Calculations on Ru2Cl5Br in Amm2 (+3% biaxial (001) strain at constant perpendicular cell length) with PBE+D3(BJ) (remark: doubtful) yield a strain energy of 8.280 meV/atom.
Calculations on a nanosheet of cadmium(II) iodide (isotropic in-plane strain of +2%) with DFT (r2SCAN) yield a strain energy of 4.105 meV/atom and a mean in-plane 2D stress (positive = tensile) of 0.692 N/m.
With MACE-MPA-0 (machine-learned potential), we obtain for In2AsSb in R3m (+1% uniaxial strain along [1-100]) a strain energy of 0.517 meV/atom and a uniaxial stress (tension positive) of 0.500 GPa.
With PET-MAD-S 1.6 (machine-learned potential), we obtain for AuCu3Sn4 in P-3m1 (+2.4% shear strain between [11-20] and [1-100]) a strain energy of 0.631 meV/atom and a shear stress component of 0.425 GPa.
Calculations on ZrTi$_2$Mo$_2$N$_5$ in C2/m (-3% biaxial strain parallel to (001), zero out-of-plane strain) with PET-OMat-S (machine-learned potential) yield a strain energy of 44.57 meV/atom and a mean in-plane stress σ$_∥$ (positive = tensile) of -24.90 GPa.
With DFT (PBEsol), we obtain for wurtzite ZnO in P63mc (-0.8% biaxial strain in the (0001) plane) a strain energy of 1.027 meV/atom and a mean in-plane stress σ$_∥$ (positive = tensile) of -1.742 GPa.
Calculations on CuAu-ordered GaP$_{0.5}$As$_{0.5}$ in P-4m2 (+1% axial strain along [001] at fixed cross-section) with DFT (PBEsol) yield a strain energy of 0.675 meV/atom and a uniaxial stress (tension positive) of 1.198 GPa.
With DFT (PBE), we obtain for beta-disodium disulfide (+3% isotropic strain within the (0001) plane) a strain energy of 8.710 meV/atom and a mean in-plane stress σ$_∥$ (positive = tensile) of 1.938 GPa.
With MACE-MPA-0 (machine-learned potential), we obtain for InAl$_3$AsBi$_3$ in Cm (+1.2% isotropic strain within the (001) plane) a strain energy of 1.534 meV/atom and a mean in-plane stress σ$_∥$ (positive = tensile) of 0.641 GPa.
Calculations on rock-salt SnTe in Fm-3m (+2% biaxial strain in the (001) plane) with WC yield a strain energy of 10.42 meV/atom and a mean in-plane stress σ$_∥$ (positive = tensile) of 2.484 GPa.
Calculations on SnGe$_2$Se$_3$ in P-3m1 (+1% isotropic strain within the (0001) plane) with DFT (PBEsol) yield a strain energy of 1.428 meV/atom and a mean in-plane stress σ$_∥$ (positive = tensile) of 0.981 GPa.
Calculations on Sn2GeSi3N8 in Pm (+1.5% shear strain between [010] and [100]) with PET-OMAD-S (machine-learned potential) yield a strain energy of 0.401 meV/atom and a shear stress component of 0.697 GPa.
With PET-OMAD-S (machine-learned potential), we obtain for PbCd$_5$Se$_6$ in P3m1 (-1.2% isotropic strain within the (0001) plane) a strain energy of 1.870 meV/atom and a mean in-plane stress σ$_∥$ (positive = tensile) of -0.844 GPa.
With PET-OMAD-S (machine-learned potential), we obtain for Ga2AlN3 in P3m1 (+2% biaxial strain in the (11-20) plane, other dimensions held) a strain energy of 11.85 meV/atom and a mean in-plane stress σ$_∥$ (positive = tensile) of 8.233 GPa.
With DFT (PBEsol), we obtain for AgAuTe in Cmcm (-4.5% uniaxial strain along [001], other dimensions held) a strain energy of 5.008 meV/atom and a uniaxial stress (tension positive) of -1.584 GPa.
Calculations on Ta$_4$VCN$_4$ in Cm (-3% uniaxial deformation along [001]) with PET-MAD-S 1.6 (machine-learned potential) yield a strain energy of 14.80 meV/atom and a uniaxial stress (tension positive) of -15.63 GPa.
With DFT (PBEsol), we obtain for K$_2$CdSe$_2$O$_6$ in R-3m (-0.5% isotropic strain within the (0001) plane) a strain energy of 0.324 meV/atom and a mean in-plane stress σ$_∥$ (positive = tensile) of -0.659 GPa.
With LAK, we obtain for rutile stannic oxide (-1.2% isotropic strain within the (110) plane) a strain energy of 6.761 meV/atom and a mean in-plane stress σ$_∥$ (positive = tensile) of -6.997 GPa.
Calculations on Mn$_3$IrN in P-4m2 (-2.4% axial strain along [100] at fixed cross-section) with SevenNet-l3i5 (machine-learned potential) (remark: doubtful) yield a strain energy of 6.389 meV/atom and a uniaxial stress (tension positive) of -7.031 GPa.
With GFN1-xTB (tight binding), we obtain for InGa$_2$Al$_2$P$_5$ in Imm2 (-3.6% biaxial strain parallel to (010), zero out-of-plane strain) a strain energy of 33.91 meV/atom and a mean in-plane stress σ$_∥$ (positive = tensile) of -7.219 GPa.
Calculations on ordered W$_{0.75}$Mo$_{0.25}$Se$_2$ in Pmm2 (+2.4% uniaxial deformation along [010]) with PET-OMat-S+D3(BJ) (machine-learned potential) yield a strain energy of 1.779 meV/atom and a uniaxial stress (tension positive) of 1.124 GPa.
With PET-OMat-S (machine-learned potential), we obtain for orthorhombic tridymite (SiO2) in C2221 (-0.8% biaxial strain in the (100) plane) a strain energy of 0.647 meV/atom and a mean in-plane stress σ$_∥$ (positive = tensile) of -0.777 GPa.
With DFT (PBEsol), we obtain for orthorhombic BaCl2 in Pnma (+1.5% biaxial strain in the (100) plane) a strain energy of 2.049 meV/atom and a mean in-plane stress σ$_∥$ (positive = tensile) of 0.779 GPa.
With bond-order (force field), we obtain for zinc blende ZnTe (-1% isotropic strain within the (001) plane) a strain energy of 1.185 meV/atom and a mean in-plane stress σ$_∥$ (positive = tensile) of -0.704 GPa.